Calculated properties

Formula; Case; Theory; Remark; Minimum energy thermochemically required for the reaction at 0 K [eV]
gas-phase dissociative electron attachment e⁻ + AlMe2(StBu) → AlMe(StBu) + CH3⁻; -; r2SCAN-D4//ωB97X-D3(BJ); not checked against measurements; 3.31
dissociative electron attachment to gas-phase TiClBr yielding TiBr⁻ + Cl; -; PBE0-D3(BJ)//ωB97X-D3(BJ); not checked against measurements; 3.90
gas-phase dissociative electron attachment e⁻ + CH3C≡CH → C2H⁻ + CH3; parent molecule: propyne; CCSD(T)//ωB97X-D3(BJ); not checked against measurements; 2.40
gas-phase dissociative ionization e⁻ + AlMe(iPr) → AlMe + iPr⁺ + 2 e⁻; -; CCSD(T)//ωB97X-D3(BJ); not checked against measurements; 8.81
the gas-phase dissociative ionization e⁻ + IrO2Cl2 → IrO2Cl⁺ + Cl + 2 e⁻; -; B2GP-PLYP-D3(BJ)//ωB97X-D3(BJ); "not checked against measurements; spin-contaminated"; 11.74
the gas-phase dissociative ionization e⁻ + GeMe2(OMe) → GeMe(OMe) + CH3⁺ + 2 e⁻; -; PBE0-D3(BJ)//ωB97X-D3(BJ); not checked against measurements; 11.59
gas-phase dissociative electron attachment e⁻ + Ni(CO)(CNMe) → Ni(CNMe)⁻ + CO; CNMe: methyl isocyanide; CCSD(T)//ωB97X-D3(BJ); "not checked against measurements; some of this molecule's thresholds have a large triples correction"; 2.23
ionizing electron collision that splits a free SeBr molecule to give Br + Se⁺ + 2e; -; PBE0-D3(BJ)//ωB97X-D3(BJ); not checked against measurements; 12.17
gas-phase dissociative ionization e⁻ + MoO2(Me-amd)2 → MoO(Me-amd)2 + O⁺ + 2 e⁻; Me-amd: N,N'-dimethylacetamidinato; ωB97M-V//ωB97X-D3(BJ); not checked against measurements; 18.58
formation of the OH⁺ fragment ion via e⁻ + Fe(OH) → Fe + OH⁺ + 2e⁻ in the gas phase; -; r2SCAN-D4//ωB97X-D3(BJ); "not checked against measurements; a ground state's spin is unsure"; 16.74
process LaCl3(AsH3)(g) + e⁻ → LaCl2(AsH3)(g) + Cl⁺(g) + 2e⁻; -; r2SCAN-D4//ωB97X-D3(BJ); not checked against measurements; 18.44
e + GaO2 → O + GaO+ + 2e (dissociative ionization, gas phase); -; B2GP-PLYP-D3(BJ)//ωB97X-D3(BJ); not checked against measurements; 13.01
gas-phase dissociative ionization e⁻ + IrCp(OH2) → IrCp + H2O⁺ + 2 e⁻; -; ωB97M-V//ωB97X-D3(BJ); "not checked against measurements; a ground state's spin is unsure"; 13.38
process YCl2(NCO)(g) + e⁻ → YCl(NCO)(g) + Cl⁺(g) + 2e⁻; -; r2SCAN-D4//ωB97X-D3(BJ); not checked against measurements; 18.34
gas-phase dissociative electron attachment e⁻ + PH2(OiPr) → PH(OiPr)⁻ + H; -; ωB97M-V//ωB97X-D3(BJ); not checked against measurements; 2.43
the gas-phase dissociative ionization e⁻ + SnHF → SnH⁺ + F + 2 e⁻; -; r2SCAN-D4//ωB97X-D3(BJ); not checked against measurements; 12.41